Calculated properties

compound & space group & method & enthalpy of formation [eV/atom] & observed \\
\hline
A15 V$_{3}$Sn & - & PBEsol & -0.12 & formation enthalpy = -66.9 kJ/mol (cubic, 298 K) \\
PtAg3 & Pmmm & PET-MAD-S 1.6 (machine-learned potential) & 0.00 & - \\